At the PBEsol on HSE06 geometries level, Lu on Hf's site next to a vacancy of O in monoclinic HfO2 in P21/c (charge 0, spin 1/2, on the O site with 3 Hf at a mean 2.08 Å, about C1 symmetry, nucleus: O with 3 Hf at 2.10 to 2.26 Å and 1 Lu at 2.27 Å, 4.48 Å from the atom with the most spin) shows an isotropic hyperfine parameter a for ¹⁷O of -9.29 MHz, an anisotropic ¹⁷O hyperfine coupling constant b (A∥ = a + 2b) of -3.53 MHz, a ¹⁷O CQ of 1.36 MHz and a net spin within the atom's Voronoi cell of 0.050 electrons.